crystal, symmetry, case, theory, result
trigonal HgZn₂Te₃(11-20) surface, "P3m1, trigonal", 6.6 Å film, HSE06@PBE, calculated direct band gap 2.070 eV
Y₂CuTe, -, "(010) thin film, about 11 Å thick (on the ordered crystal's own axes), with S for the outermost Te", GAM, work function Φ 3.22 eV